According to PBEsol, NiIrCo<sub>3</sub> [Cm, #8] has an alloy formation enthalpy from the I4/m parent compounds Ir<sub>4</sub>Ni and Co<sub>4</sub>Ni of 25.34 meV/atom, a ν<sub>VRH</sub> of 0.280, a polycrystalline longitudinal sound velocity of 5.576 km s⁻¹, a shear sound speed (polycrystalline) of 3.081 km s⁻¹ and a Debye temperature derived from elastic moduli of 457.0 K.